DFT results

crystal & system & method & remark & ¹⁷O quadrupole coupling C_Q (eQV_zz/h) [MHz] \\
\hline
amorphous InGaZnO4 generated with a cooling rate of 270 K/ps & O atom (bonded to 1 In and 2 Ga; 3.48 Å from the defect) at interstitial H (charge -1; as a hydroxyl; nearest metals Zn at 2.4 Å, Ga at 2.4 Å, Ga at 2.5 Å, In at 2.7 Å and Zn at 2.7 Å) & LAK on r²SCAN geometries & such values missed their lab check; a learned potential made the glass; the structure isn't a minimum in HSE06; it may ionize in a larger cell; metals trap two of the electrons, and in HSE06 such forms are almost never as stable as charge +1 & 5.22 \\